r²SCAN+rVV10 predicts that the band of the Mo-O stretch of O bonded to Mo and Si (mixed with the Si-O stretch of O bonded to Mo and Si; one mode per cell) at the reacting site before the step O-MoCl4* + H2O → O-MoCl3(OH)* + HCl (earlier: MoCl5 binds at O-H and loses Cl as HCl) on α-cristobalite SiO2(101) with 4.9 single silanols per nm² (1.6 nm² cell) has a ⟨d⟩ of the stretching bonds of 1.791 Å, a bond-parallel Cartesian force constant k∥ between the two bonded atoms of 28.7 eV/Å² and a relative weight of the specified vibration in the band of 40 %.
DFT-PBEsol gives the band of the Si-H stretch of SiH bonded to three Si (3 modes per cell) at the reacting site after the step PH3(g) → PH2* + H* (at two bonded surface atoms (bare Si and bare Si)) on (110)-oriented silicon with hydrogen surface termination outside the reaction site (cell area 1.3 nm²) (remark: the product may have lower forms) a ⟨d⟩ of the stretching bonds of 1.509 Å.
DFT-PBEsol predicts that the band of the antisymmetric N-H stretch of NH2 bonded to Hf (one mode per cell) at the reacting site after the step N-HfCl3* + NH3 → N-HfCl2(NH2)* + HCl (earlier: HfCl4 binds at N-H and loses Cl as HCl) on β-Si3N4(0001) functionalized with NH2 at 6.0/nm² and NH at 6.0/nm² (cell area 1.5 nm²) (remark: the product may have lower forms) has a ⟨d⟩ of the stretching bonds of 1.028 Å.